Calculated properties

Calculations on proustite silver thioarsenite (uniaxial strain ∥ [0001]: +3%) with PBEsol yield a harmonic average of the effective mass of holes over crystal directions of 0.486 m_e, a strain-induced change in total energy of 0.532 meV per atom and a uniaxial stress σ (positive in tension) of 0.277 GPa.

Calculations on trigonal N2RuZr [P3m1, No. 156] (at a pressure of 10 GPa) with optB88-vdW yield a calculated electronic band gap of 0.00 eV.

Calculations on alpha-titanium (+0.8% (0001) biaxial strain) with PBEsol yield an out-of-plane strain normal to (0001) of -0.634 %.

With PBE, we obtain for HgZn3S4 [P3m1] (-1.5% biaxial strain in the (0001) plane) (remark: without LO-TO splitting) a highest-frequency Γ mode without LO–TO splitting of 327 cm⁻¹.